First-principles data

With r²SCAN-D4//ωB97X-D3(BJ), we obtain for the gas-phase dissociative electron attachment e⁻ + BCl3(SMe2) → BCl2(SMe2) + Cl⁻ (remark: not checked against measurements) a thermochemical threshold energy at 0 K of 0.96 eV. With ωB97M-V//ωB97X-D3(BJ), we obtain for the gas-phase dissociation SnCp(OH) → SnCp + OH (remark: not checked against measurements) a bond dissociation energy at 0 K of 4.02 eV.